With rev-vdW-DF2, we obtain for the reaction Ru(CH2CHCH2)2(cod)* → Ru(CH2CHCH2)2* + cod* on Ru(0001) precovered with 10.1 H per nm² (1.59 nm² cell, cod: 1,5-cyclooctadiene) (remark: the search may have missed a lower arrangement of the layer; DFT didn't follow the whole path) a length of the breaking Ru-C bond in the transition state of 2.67 Å, an imaginary frequency of the transition state (magnitude, rigid slab) of 46 cm⁻¹, a q_Bader(ads) at the TS of -0.22 e and a zero-point vibrational energy correction to the forward reaction barrier of -0.19 eV.